DFT results

Within transition-state theory on rev-vdW-DF2//r2SCAN+rVV10, the reaction Ru(dmbd)(CO)3 → Ru(dmbd)(CO)2* + CO (Ru(dmbd)(CO)3 = tricarbonyl(2,3-dimethylbutadiene)ruthenium) at a full inhibitor layer of trimethoxy(propyl)silane (bound by Si(nPr)(OMe)3 + H* → SiC5H13O2* + CH4O; 2.8 per nm²), less one molecule per cell, on amorphous SiO$_2$ with 4.1 OH/nm² (1.45 nm² periodic slab, gas held at 10 Pa) (remark: not checked against measurements; a spectator ligand has slipped on or left its metal; from a constrained structure, not a true saddle; one patch of a glass that a learned potential made; the products lie above the transition state; the separated products may be too high; the slab has a lower form; with estimated vibrations) is found to have a log10 of the site-normalised net rate (s⁻¹) at 150 °C, parallel reactions not considered of -25.0, a log10 of the site-normalised net rate (s⁻¹) at 250 °C, parallel reactions not considered of -20.4 and a log10 of the site-normalised net rate (s⁻¹) at 350 °C, parallel reactions not considered of -17.3.
The reaction NH2* + iPrOH → OiPr* + NH3 (iPrOH = isopropanol) on a-Si$_3$N$_4$ with an areal density of 4.3 per nm² for NH$_2$ and 4.3 per nm² for NH (1.16 nm² periodic slab, gas held at 10 Pa) was studied in transition-state theory on ωB97M-V//r2SCAN+rVV10 (remark: r2SCAN+rVV10 missed its lab check on sticking probabilities; its edge-sharing tetrahedra may be unusually reactive; one patch of a glass that a learned potential made; the slab has a lower form; with estimated vibrations), where its log10 of the site-normalised net rate (s⁻¹) at 150 °C, parallel reactions not considered equals -10.7, its log10 of the site-normalised net rate (s⁻¹) at 250 °C, parallel reactions not considered equals -8.8, its log10 of the site-normalised net rate (s⁻¹) at 350 °C, parallel reactions not considered equals -7.6 and its log10 of the site-normalised net rate (s⁻¹) at 450 °C, parallel reactions not considered equals -6.6.
Within transition-state theory on rev-vdW-DF2//r2SCAN+rVV10, the reaction HfCl4 → HfCl3* + Cl* at a full inhibitor layer of iodoethane (bound by EtI → C2H4* + I* + ½ H2; 2.5 per nm²) on clean ruthenium (0001) surface (1.57 nm² periodic slab, gas held at 10 Pa) (remark: not checked against measurements; an unconfirmed saddle; the inhibitors move aside, over an unknown barrier; the product can fall back, so it assumes a further step that takes 1 s; with estimated vibrations) is found to have a log10 of the site-normalised net rate (s⁻¹) at 150 °C, parallel reactions not considered of -9.1, a log10 of the site-normalised net rate (s⁻¹) at 250 °C, parallel reactions not considered of -9.8 and a log10 of the site-normalised net rate (s⁻¹) at 350 °C, parallel reactions not considered of -10.4.
Within transition-state theory on r2SCAN+rVV10, the reaction O-H* + MoO2Br2 → O-MoO2Br* + HBr at a full inhibitor layer of acetylacetone (enol) (bound by Hacac + OH* → C5H7O2* + H2O; 3.6 per nm²), less one molecule per cell, on amorphous Al2O3 with 7.2 OH per nm² (1.11 nm² cell, gas at 10 Pa) (remark: not checked against measurements; an unconfirmed saddle; one patch of a glass that a learned potential made; the slab has a lower form; with estimated vibrations) is found to have a log10 of the site-normalised net rate (s⁻¹) at 250 °C, parallel reactions not considered of 4.1, a log10 of the site-normalised net rate (s⁻¹) at 400 °C, parallel reactions not considered of 3.7 and a log10 of the site-normalised net rate (s⁻¹) at 550 °C, parallel reactions not considered of 3.1.